DFT results

According to DFT-r2SCAN, Ru6ZnSi in #123 (remark: without LO-TO splitting) has a highest optical phonon frequency at Γ of 268 1/cm.
At the rVV10 level, Zr4S2Se5Te in #156 (on the lattice of Sn4S2Se5Te) (remark: without LO-TO splitting) shows a highest optical phonon frequency at Γ of 275 1/cm.
At the GFN1-xTB (tight binding) level, B2PN in P-4m2 (remark: without LO-TO splitting) shows a highest optical phonon frequency at Γ of 909 1/cm.
According to DFT-PBEsol, hcp Au in P63/mmc (+1% uniaxial strain along [11-20], other dimensions held) (remark: without LO-TO splitting) has a highest optical phonon frequency at Γ of 142 1/cm.
According to DFT-PBEsol, Rb2SF4Cl2 in #87 (remark: without LO-TO splitting) has a highest optical phonon frequency at Γ of 490 1/cm.
According to DFT (LDA), K2Sn2PSb in #156 (remark: without LO-TO splitting) has a highest optical phonon frequency at Γ of 280 1/cm.
According to DFT-r2SCAN, Al4NAs2P in #82 (remark: without LO-TO splitting) has a highest optical phonon frequency at Γ of 583 1/cm.
According to DFT-HSE06, Au4AgIn in #12 (+1.6% uniaxial strain along [001]) (remark: without LO-TO splitting) has a highest optical phonon frequency at Γ of 144 1/cm.